DFT results

the aqueous cleavage of the Si-O bond of Si(OH)2-O in the ring Si(OH)2O(Si(OH)2O) (a cluster model of strained SiO2) by water, 3 further explicit waters, in pure water, associative path by ωB97M-V/SMD//B3LYP-D4 (remark: this method missed its lab check; in ωB97M-V/SMD it lies below a neighboring minimum, so is no barrier from that side) => Gibbs free energy change from the isolated reactants to the second transition state (hydrogen transfer) at 25 °C 8.8 kJ/mol, ΔG(TS3, Si–O cleavage + H transfer) vs. separated reactants at 25 °C 10.9 kJ/mol